A neutral aluminum-on-niobium antisite in NbMoAlC (space group P6_3mc) (32-atom cell) was studied in r²SCAN, where its mean outward shift of the defect site's first shell of neighbours equals -0.051 Å and its largest shift of a host atom equals 0.051 Å. A neutral zinc-site vacancy (site 1 of 2) in MgSnZn2O4 (space group Cm) (32-atom cell) was studied in r²SCAN, where its mean outward shift of the defect site's first shell of neighbours equals 0.332 Å and its largest shift of a host atom equals 0.800 Å. A neutral Pt-on-Al antisite in ScPt6Al (space group P4/mmm) (32-atom cell) was studied in r²SCAN, where its mean outward shift of the defect site's first shell of neighbours equals 0.025 Å and its largest shift of a host atom equals 0.040 Å. A neutral rhodium-on-aluminum antisite in RhCoAl2 (space group Fm-3m) (32-atom cell) was studied in r²SCAN, where its mean outward shift of the defect site's first shell of neighbours equals 0.049 Å and its largest shift of a host atom equals 0.067 Å. A neutral S-on-Sn antisite in VSnS3Te (space group P3m1) (24-atom cell) was studied in r2SCAN+D3(BJ), where its mean outward shift of the defect site's first shell of neighbours equals -0.083 Å and its largest shift of a host atom equals 0.093 Å. Within r²SCAN, a neutral fluorine-site vacancy in RuGaF6 (space group R-3) (32-atom cell) is found to have a mean outward shift of the defect site's first shell of neighbours of 0.055 Å and a largest shift of a host atom of 0.293 Å. Within r²SCAN, a neutral manganese-site vacancy (next to 10 Mn and 2 Si) in Mn8Si (space group I4/mmm) (27-atom cell) (remark: doubtful) is found to have a mean outward shift of the defect site's first shell of neighbours of -0.073 Å and a largest shift of a host atom of 0.220 Å. A neutral N vacancy (site 2 of 5) in TaMo4N5 (space group Amm2) (50-atom cell) was studied in r²SCAN, where its mean outward shift of the defect site's first shell of neighbours equals -0.001 Å and its largest shift of a host atom equals 0.084 Å. Within r²SCAN, a neutral Cd-on-Hg antisite in MgCd2HgSe4 (space group Pmm2) (32-atom cell) is found to have a mean outward shift of the defect site's first shell of neighbours of -0.021 Å and a largest shift of a host atom of 0.023 Å. Within r²SCAN, a neutral Sc vacancy (site 2 of 2) in La3ScO6 (space group R-3) (40-atom cell) is found to have a mean outward shift of the defect site's first shell of neighbours of 0.491 Å and a largest shift of a host atom of 0.543 Å. Within r²SCAN, a neutral magnesium-on-aluminum antisite (site 2 of 3) in Ca2MgAu3Al4 (space group P-4m2) (30-atom cell) is found to have a mean outward shift of the defect site's first shell of neighbours of 0.077 Å and a largest shift of a host atom of 0.086 Å. Within r²SCAN, a neutral aluminum-site vacancy in BaGaAl (space group P3m1) (54-atom cell) is found to have a mean outward shift of the defect site's first shell of neighbours of 0.244 Å and a largest shift of a host atom of 0.244 Å. Within r²SCAN, a neutral Si vacancy (site 3 of 9) in Ge7Si9 (space group Cm) (48-atom cell) is found to have a mean outward shift of the defect site's first shell of neighbours of -0.208 Å and a largest shift of a host atom of 0.334 Å. A neutral oxygen-site vacancy (site 7 of 8) in HfTa2TiO8 (space group Cm) (36-atom cell) was studied in r²SCAN, where its mean outward shift of the defect site's first shell of neighbours equals 0.032 Å and its largest shift of a host atom equals 0.116 Å. Within r²SCAN, a neutral Ti vacancy (next to 4 O) in Ti8CO4 (space group P-4m2) (26-atom cell) is found to have a mean outward shift of the defect site's first shell of neighbours of -0.009 Å and a largest shift of a host atom of 0.088 Å. A neutral mercury-site vacancy in Mg3Cd2HgTe6 (space group P3m1) (48-atom cell) was studied in r²SCAN, where its mean outward shift of the defect site's first shell of neighbours equals -0.210 Å and its largest shift of a host atom equals 0.231 Å. Within r²SCAN, a neutral indium-on-titanium antisite in Ti2In2N (space group R-3m) (35-atom cell) is found to have a mean outward shift of the defect site's first shell of neighbours of 0.125 Å and a largest shift of a host atom of 0.277 Å. Within r²SCAN, a neutral copper-site vacancy in YCu3O4 (space group Pm-3n) (32-atom cell) is found to have a mean outward shift of the defect site's first shell of neighbours of 0.179 Å and a largest shift of a host atom of 0.179 Å. A neutral titanium-site vacancy in ZrTiPd (space group P4/mmm) (54-atom cell) was studied in r²SCAN, where its mean outward shift of the defect site's first shell of neighbours equals -0.030 Å and its largest shift of a host atom equals 0.069 Å. Within r²SCAN, a neutral yttrium-site vacancy in BaYCuNiO5 (space group P4mm) (36-atom cell) is found to have a mean outward shift of the defect site's first shell of neighbours of 0.189 Å and a largest shift of a host atom of 0.227 Å. A neutral gold-site vacancy (next to 8 Au and 4 Cu) in Au4Cu (space group I4/mmm) (25-atom cell) was studied in r²SCAN, where its mean outward shift of the defect site's first shell of neighbours equals -0.054 Å and its largest shift of a host atom equals 0.069 Å. Within r²SCAN, a neutral aluminum-on-nickel antisite in NiAgCu4Al2 (space group R3m) (32-atom cell) is found to have a mean outward shift of the defect site's first shell of neighbours of 0.038 Å and a largest shift of a host atom of 0.395 Å. Within r²SCAN, a neutral iridium-on-silicon antisite (next to 8 Ru) in Ru7IrSi8 (space group Fmmm) (32-atom cell) is found to have a mean outward shift of the defect site's first shell of neighbours of 0.074 Å and a largest shift of a host atom of 0.077 Å. Within r²SCAN, a neutral germanium-site vacancy in Zr4GaGeC2 (space group P-6m2) (32-atom cell) is found to have a mean outward shift of the defect site's first shell of neighbours of -0.022 Å and a largest shift of a host atom of 0.129 Å.